First-principles data

adsorbed CH$_{2}$ on Al$_{3}$Sc(111) (mixed Al/Sc termination, CH$_{3}$ precoverage 8.6 nm⁻²) (1.16 nm² cell) was studied in RPBE//rev-vdW-DF2 (remark: the same calculation in rev-vdW-DF2 missed its lab check on clean surfaces), where its formation energy (against CH4(g) and H2(g)) equals 1.82 eV and its change in adsorption energy from the clean surface (positive if weaker) equals 0.96 eV.
A Zn atom (neighbours O at 1.95, 1.95 and 2.03 Å; H at 1.63 Å; nearest metal Zn at 2.70 Å; 1.63 Å from the defect) at an O vacancy holding one H (charge +1; as H on metal; the missing O was bonded to 2 In and 2 Zn; nearest metals Zn at 1.9 Å, Zn at 2.0 Å, In at 2.2 Å, In at 2.4 Å and Ga at 3.3 Å) in amorphous mixed oxide of indium, gallium and zinc in the atomic proportions 5:1:3 was studied in DFT-r2SCAN (remark: not checked against measurements; a learned potential made the glass; without the cell's charged background, about 0.2 eV higher per unit of positive charge; with the core hole its sign may differ), where its initial-state Zn 1s binding-energy shift (relative to its element's mean in the defect-free film) equals 0.91 eV and its initial-state Zn 1s binding-energy shift (relative to the same atom without the defect) equals 0.65 eV.
A pair made of N at the As position and Sn at the Ga position in gallium monoarsenide (GaAs) (charge -1) was studied in DFT-r2SCAN (remark: such values missed their lab check; one k-point can split like atoms by about 0.3 eV), where its initial-state As 3d binding-energy shift from the perfect crystal (mean over 3 atoms 3.6 Å from the defect's centre) equals -0.37 eV, its initial-state As 3d binding-energy shift from the perfect crystal (mean over 5 atoms 3.9 Å from the defect's centre) equals -0.19 eV and its initial-state As 3d binding-energy shift from the perfect crystal (mean over 3 atoms 4.6 Å from the defect's centre) equals -0.29 eV.
Within RPBE ΔSCF on r2SCAN+rVV10 geometries, a C atom (in C6H5CoO; bonded to O and Co, and to 3 Ti of the surface) of the adsorbed product of the step CoCp(CO)2 → Co(C5H5)(CO)* + CO* on pristine titanium (0001) substrate (coverage 0.84 per nm²) (remark: its lab check passed, but had no case like this; the product may have lower forms) is found to have a core-level C 1s binding energy (from the Fermi level, calibrated to one measured line) of 284.03 eV.
Within r2SCAN+rVV10//rev-vdW-DF2, the reaction TaCp(CO)3* → TaCp(CO)2* + CO* on N-terminated ε-TaN(10-11) (remark: the same calculation in rev-vdW-DF2 missed its lab check; the saddle has no imaginary mode on a rigid slab; an earlier saddle may be higher) is found to have an activation barrier from the adsorbed reactant of 0.37 eV.
The etch step *ZnF + *O + HF(g) + H2O(g) → *ZnF-F + *O-H + H2O(g), where F is shared with Zn and Zn (HF splitting its H-F bond over ZnF and O, with H2O as the proton's relay) on wurtzite ZnO(0001) fluorinated with 5.6 bridging F nm⁻² (at a site with one O that starts bonded to Zn at 1.94, Zn at 2.01, Zn at 2.04 and Zn at 2.05 Å, 1.08 nm² cell) was studied in r2SCAN+rVV10 (remark: the polar slab has an unscreened field; the saddle covers only a later part of the step), where its Zn-F distance at the transition state (a bond that the reaction forms) equals 2.34 Å, its O-H distance at the transition state (a bond that the reaction forms, shorter of two) equals 1.29 Å, its O-H distance at the transition state (a bond that the reaction forms, longer of two) equals 1.39 Å, its F-H distance at the transition state (a bond that the reaction breaks) equals 1.02 Å, its O-H distance at the transition state (a bond that the reaction breaks) equals 1.14 Å and its lower bound on the transition state's imaginary frequency equals 359 cm-1.
the gas-phase protonolysis TS for NiCl$_{2}$ + PH$_{3}$ → Ni(PH$_{2}$)Cl + HCl (triplet path) was studied in ωB97X-D3(BJ), where its magnitude of the imaginary frequency equals 617 cm-1, its total Hirshfeld charge on the first reactant's atoms equals -0.06 e and its net spin population on the first reactant's atoms equals 1.84.
Within PBE0-D3(BJ)//ωB97X-D3(BJ), an intermediate of the gas-phase ligand exchange WO(CH3)Cl3 + Al(CH3)3 → WO(CH3)2Cl2 + Al(CH3)2Cl (singlet, with both the old and the new bonds) (remark: not checked against measurements) is found to have an enthalpy at 298 K relative to the separated reactants of -29.9 kJ/mol.
Within RPBE//r2SCAN+rVV10, the reaction Mg (adatom) + In (top layer) → Mg (top layer) + In (adatom) (incorporation of an adatom) on clean InAs(110) surface (1.57 nm² cell) (remark: not checked against measurements; includes a rearrangement of the surface) is found to have an incorporation energy (negative if favourable) of -0.49 eV.
N$_{2}$H$_{4}$ on MeCp-covered Ir(211) (MeCp coverage 1.6 nm⁻²) (1.82 nm² cell) was studied in optB88-vdW//rev-vdW-DF2 (remark: the same calculation in rev-vdW-DF2 missed its lab check on clean surfaces; the clean surface's cell may differ in width), where its change in adsorption energy from the clean surface (positive if weaker) equals 0.43 eV.
Within BEEF-vdW on rescaled rev-vdW-DF2 geometries, Sn in place of one Si atom in the top plane of the Si/Ti-terminated C54-TiSi2(131) surface (axes a < b < c) (remark: the same calculation in rev-vdW-DF2 missed its lab check on pure metals) is found to have a substitution energy (Sn taken from solid α-Sn, Si returned to solid Si) of -0.06 eV and a segregation energy (from the like site 4.6 Å deep, negative if this site is favored) of -1.58 eV.
the reaction RhF4* → RhF3* + F* on Al/Rh-terminated RhAl(110) precovered with 7.9 C per nm² (1.01 nm² cell) was studied in RPBE//rev-vdW-DF2 (remark: the surface itself rearranges; a bond is so stretched that an adsorbate may be little more than its pieces; the layer rearranges into a lower form than its reference; an adsorbed state may be short-lived; the layer rearranges into a higher form than its reference, and a lower one may exist; the layer has a lower arrangement that the search missed; counts from the reactant's rearranged layer; may include a further rebuilding of the surface; the layer is metastable; no saddle was found on the path; further bonds break past the saddle), where its energy of the proposed path's top above the separately adsorbed products equals 2.25 eV.
The reaction Y(CF3COO)2* + CF3COOH(g) → Y(CF3COO)3* + H* (on O) at a top Y atom (originally bonded to 5 O) on Y$_{2}$O$_{3}$ (bixbyite), (111) surface, no adsorbates (1.94 nm² cell) was studied in HSE06-D3(BJ)//r2SCAN+rVV10 (remark: not checked against measurements; a state may be metastable), where its reaction energy of the ligand's uptake equals -2.29 eV.
Within ωB97X-D3(BJ), the gas-phase protolysis Rh(MeCp)(chd) + CH3SH → Rh(CH3S)(chd) + MeCpH (MeCpH: 1-methylcyclopentadiene, chd: 1,3-cyclohexadiene) is found to have an activation entropy at 298 K and 1 bar (from separated reactants, singlet path) of -171.1 J/(mol K) and a zero-point contribution to the activation enthalpy (from separated reactants, singlet path) of -5.5 kJ/mol.
Within ωB97M-V/SMD//B3LYP-D4, the aqueous cleavage of the Ge-Si bond of Ge(OH)2-Si on an edge of a ten-atom cage cut from silicon and capped with H, as on a (100) face, with Si elsewhere (a cluster model of SiGe) by F⁻ (3 further explicit waters, etchant at 1 mol/L, associative path) (remark: this method missed its lab check; ωB97M-V's barriers for Ge and SiGe are far above those from measured etch rates) is found to have a gas-phase electronic part of the Gibbs energy barrier at 25 °C of -71.4 kJ/mol, a continuum solvation part of the Gibbs energy barrier at 25 °C of 127.9 kJ/mol, a zero-point part of the Gibbs energy barrier at 25 °C of -2.3 kJ/mol, a thermal enthalpy part of the Gibbs energy barrier at 25 °C of -4.5 kJ/mol and an entropic (-TΔS) part of the Gibbs energy barrier at 25 °C of 67.7 kJ/mol.
the surface reaction Al(CH$_{3}$)Cl_ads → AlCl_ads + CH$_{3}$_ads on NiAl(100), Al termination was studied in harmonic transition-state theory on rev-vdW-DF2 (remark: this method missed its lab check on barriers), where its log10 of the forward rate constant in s⁻¹ (200 °C) equals 7.7, its log10 of the forward rate constant in s⁻¹ (300 °C) equals 8.5, its log10 of the forward rate constant in s⁻¹ (400 °C) equals 9.1 and its log10 of the backward rate constant in s⁻¹ (300 °C, per site at unit coverages) equals 4.1.
Within DFT-PBEsol, tetragonal (P42/nmc) Hf0.75Zr0.25O2 with Ti on 3.12% of the cation sites (stress-free, one quasi-random Hf23Zr8TiO64 cell) (remark: not checked against measurements) is found to have a mean optical permittivity of 5.33.
Li on Zr's site in amorphous Ni50Zr50 (mean over sites) was studied in DFT-r2SCAN (remark: this method missed its lab check; a learned potential made the glass; only 1 site gave a value; sites were chosen for an easy hop of the host's atom), where its activation energy of the vacancy hop relative to Zr's own (barrier difference less binding) equals 0.07 eV.
A Ti atom (in Cl2HOTi; bonded to O and 2 Cl, and to 2 O of the surface) of the adsorbed product of the step O-TiCl3* + H2O → O-TiCl2(OH)* + HCl (earlier: TiCl4 binds at O-H and loses Cl as HCl) on hydroxyl-covered anatase TiO$_{2}$(001) with a terminal OH density of 4.7 × 10¹⁴ cm⁻² (coverage 0.78 per nm²) was studied in r2SCAN ΔSCF on r2SCAN+rVV10 geometries (remark: its lab check passed, but had no case like this; the real surface's full reconstruction is left out; the product may have lower forms; less sure for a transition metal in a compound), where its core-level Ti 2p3/2 binding-energy shift (relative to the substrate's own line) equals -0.16 eV, its initial-state part of the Ti 2p3/2 shift (relative to the substrate's own line) equals -0.48 eV and its final-state (screening) part of the Ti 2p3/2 shift (relative to the substrate's own line) equals 0.32 eV.
Sn at the Mg position in magnesium monoxide (MgO) (charge +1, spin 1/2, about Oh symmetry, nucleus: O with 5 Mg at 2.07 to 2.16 Å and 1 Sn at 2.18 Å, 2.18 Å from the atom with the most spin, mean of 6 alike) was studied in PBEsol on HSE06 geometries (remark: this charge is never the stable one), where its isotropic ¹⁷O hyperfine coupling a equals -107 MHz, its axial ¹⁷O hyperfine coupling b (A∥ = a + 2b) equals -12.8 MHz, its quadrupole coupling eQVzz/h of ¹⁷O equals -1.77 MHz and its net spin on the atom (in its Voronoi cell) equals 0.089 electrons.
H at the Σ13 (510)[001] symmetric tilt grain boundary in bcc W (interstitial, 3.91 solute atoms per nm²) was studied in PBEsol with spin–orbit coupling + Landauer transport (remark: the same calculation in r2SCAN missed its lab check on pure metals' clean boundaries; may not be converged), where its specific resistance added to the clean boundary's equals -0.073 fΩ m², its specific resistance equals 0.870 fΩ m², its mean electron reflection probability equals 41.4 % and its Landauer conductance per area equals 0.4760 ×10¹⁵ S/m².
Within r2SCAN with HSE06 band edges, interstitial Mn in hexagonal La2O3 (space group P-3m1) (with the pure elements as reservoirs) (remark: a lower state may be missing; not checked against measurements) is found to have a formation energy with Fermi level in mid gap of 1.73 eV and a most stable charge with Fermi level in mid gap of 2 e.
Within ωB97M-V/SMD//B3LYP-D4 with no outer waters, [Pb(C$_{2}$H$_{7}$NO)(OH)]⁺ dissolved in water (distorted trigonal pyramidal, singlet, ligand bound by 1 alcohol OH and 1 amine N, protonated at coordinated alcohol O; ligand, in any protonation state: ethanolamine) is found to have a HOMO energy of -9.938 eV, a LUMO energy (may be a diffuse state) of 0.557 eV, a continuum solvation energy of -345.4 kJ/mol and a dipole moment (about the center of mass) of 10.10 D.
An O atom (bonded to 3 In and 1 Ga; 3.92 Å from the defect) at an O vacancy with one H 4.1 Å away (charge -1; as H on metal; the missing O was bonded to 3 In and 1 Ga; the metals nearest to the vacant site are In at 1.6 Å, In at 1.7 Å, In at 2.5 Å, In at 3.3 Å and In at 3.4 Å) in amorphous In-Ga-Zn oxide (In:Ga:Zn = 4:1:1) was studied in DFT-r2SCAN (remark: such values missed their lab check; a learned potential made the glass; it may ionize in a larger cell; metals trap two of the electrons, and in HSE06 such forms are almost never as stable as charge +1), where its quadrupole coupling C_Q of ¹⁷O equals 3.84 MHz and its field-gradient asymmetry η equals 0.41.
Within DD-r2SCAN, a pair made of Zr at the Al position and a H interstitial defect in α-aluminum(III) oxide (in its lowest form at each charge) (remark: the pair may not be bound; not checked against measurements) is found to have a transition level above valence band (+2/0) of 5.31 eV, a pressure coefficient of the transition level's height above the valence band (+2/0) of -10 meV/GPa and a pressure coefficient of the transition level's depth below the conduction band (+2/0) of 60 meV/GPa.
A surface Si atom (bonded to 3 Si, and to C of the adsorbate; 0.2 Å above the adsorbate-free surface's top heavy atom) beside reacted GaMe3 (split into C2H6Ga (on Si) and CH3 (on Si)) on bare Si(111), with adatoms and rest atoms (2×2) (coverage 0.65 per nm²) was studied in PBEsol ΔSCF on r2SCAN+rVV10 geometries (remark: its lab check passed, but had no case like this; the real surface's full reconstruction is left out; other products may be lower), where its core-level Si 2p3/2 binding energy (from the vacuum level of the adsorbate-free surface, calibrated to one measured line) equals 104.71 eV and its core-level Si 2p3/2 binding-energy shift (relative to the substrate's own line) equals 0.48 eV.
a ferroelectric o-phase (Pca21) Hf$_{0.5}$Zr$_{0.5}$O$_{2}$ (001) layer between two grounded Pd (111) contacts (8 cation planes thick, ordered alloy, fcc Pd strained to fit the film, abrupt single-domain model, polarization counted from cubic fluorite) was studied in r2SCAN+rVV10 (remark: this method missed its lab check; the electrode is strained by up to 5.4%; includes any change in the interface's bonding), where its change in the electron barrier on polarization switching (pointing away from the electrode minus toward it) equals -0.65 eV and its effective screening length equals -0.046 Å.
Within r2SCAN molecular dynamics, one impact of a neutral 25 eV Cl atom on pristine molybdenum (110) surface (incident along the normal, aimed at a point 0.1 Å from the highest Mo atom, on a line that passes 0.10 Å from Mo at the top and 1.47 Å from Mo 2.1 Å below the top, slab at 0 K, depths below the host's highest atom, negative above it) (remark: one trajectory, not a mean) is found to have a depth of the projectile (at 0.7 fs) of -3.51 Å, a depth of the projectile (at 5.9 fs) of -2.88 Å, a depth of the projectile (at 11 fs) of -2.25 Å, a depth of the projectile (at 16.2 fs) of -1.63 Å, a depth of the projectile (at 20.4 fs) of -1.34 Å and a depth of the projectile (at 28.6 fs) of -1.67 Å.
Si on In's site next to Zn on Ga's site in CuAu-I ordered InGaAs2 (space group P-4m2) (In and Ga in alternate (001) planes (the real alloy is mostly random), charge 0) was studied in DFT-r2SCAN, where its Bader charge of As (one atom 1.3 Å from the defect's centre) equals -0.75 e, its Bader charge of As (one atom 3.1 Å from the defect's centre) equals -0.75 e, its Bader charge of As (mean over 2 atoms 3.2 Å from the defect's centre) equals -0.72 e, its Bader charge of As (one atom 3.3 Å from the defect's centre) equals -0.70 e, its Bader charge of In (mean over 2 atoms 3.6 Å from the defect's centre) equals 0.70 e and its Bader charge of Ga (mean over 2 atoms 3.6 Å from the defect's centre) equals 0.68 e.
Within LAK on r2SCAN geometries, a Zn atom (neighbours O at 1.92, 1.94, 1.98 and 2.05 Å; nearest metal Zn at 2.96 Å; 3.49 Å from the defect) at interstitial H (charge +1; as a hydroxyl; nearest metals Zn at 2.5 Å, In at 2.6 Å, Zn at 2.6 Å, Zn at 2.6 Å and In at 3.0 Å) in amorphous In-Zn oxide (In:Zn = 1:2) (remark: such values missed their lab check; a learned potential made the glass; includes a lasting rearrangement of the glass) is found to have a quadrupole coupling C_Q of ⁶⁷Zn of 23.7 MHz and a field-gradient asymmetry η of 0.41.
a free-standing (001) slab of polar orthorhombic (Pca21) Hf$_{0.5}$Zr$_{0.5}$O$_{2}$ with 6 cation layers (polar axis c, Hf and Zr in alternate planes, with 1 HF taken up on each face per 26 Å² cell, faces named by its polarization as cut) was studied in r2SCAN on r2SCAN+rVV10 geometries (remark: not checked against measurements; the film left that phase as it relaxed, and what it became depends on the search; rough, as the bare film leaves this phase), where its energy change from the bare film (per HF taken up, negative if favorable) equals -2.372 eV.
Rh(CH$_{2}$CHCH$_{2}$)(CO)(ads) → Rh(CO)(ads) + CH$_{2}$CHCH$_{2}$(ads) on Rh(100) was studied in r2SCAN+rVV10//rev-vdW-DF2 (remark: the same calculation in rev-vdW-DF2 missed its lab check), where its activation barrier from the adsorbed reactant equals 0.23 eV.